Computed values

SnInAgO4 (I-4, No. 82); r2SCAN; electron effective mass 0.26 m_e
CdPb2S3 (P-3m1, No. 164); PET-OMat-S (machine-learned potential); formation energy -0.53 eV/atom
Be4CdS2Se3 (Imm2, No. 44), -3% uniaxial deformation along [010]; PBEsol; lowest optical phonon at the zone centre (negative if imaginary) 47.26 cm⁻¹; mean electronic relative permittivity 6.325; long-wavelength refractive index (mean over directions) 2.515
Si4C3Ge (P-43m, No. 215), under 1.5 GPa; PBEsol; volume 12.5 Å³/atom
ordered Au2Te0.5Se0.5 (P4mm, No. 99); r²SCAN+D3(BJ); highest zone-centre vibration of the computed cell 212.9 cm⁻¹
ZnSe (zinc monoselenide) (R3m, No. 160); HSE06; calculated band gap 2.48 eV [observed: ZnSe (F-43m): band gap 2.6 eV (0 K)]
SnInAgMg (P3m1, No. 156), with the lattice vectors of MgPdInSn; optB86b-vdW; density of states within about 0.2 eV of the Fermi level 0.311 states/eV per atom; mean Fermi velocity 9.055 10⁵ m/s
La4Ba2S7O (R3m, No. 160); r2SCAN; formation energy -2.54 eV/atom